alpha-Al₂O₃ (R-3c), Zn–H defect pair (Zn_Al–Hᵢ), charge +2, spin 1, about C1 symmetry, nucleus: O with 4 Al at 1.87 to 2.02 Å, 2.49 Å from the atom with the most spin by DFT-HSE06 -> p-projected spin magnetization within the atom's PAW sphere 0.110 electrons
HfO2 (Pca21), Ti on Hf's site next to interstitial H, charge +2, spin 1/2, about C1 symmetry, nucleus: O with 1 Ti at 1.89 Å and 2 Hf at 2.23 to 2.55 Å, 2.23 Å from the atom with the most spin by DFT-HSE06 (remark: the electron may be partly the host's own) -> p-projected spin magnetization within the atom's PAW sphere 0.391 electrons
alpha-quartz SiO₂, Ge–Cu defect pair (Ge_Si–Cuᵢ), charge 0, spin 1/2, about C1 symmetry, nucleus: O with 1 Si at 1.60 Å and 1 Ge at 1.76 Å, 3.75 Å from the atom with the most spin by DFT-HSE06 (remark: this charge is never the stable one) -> p-projected spin magnetization within the atom's PAW sphere 0.015 electrons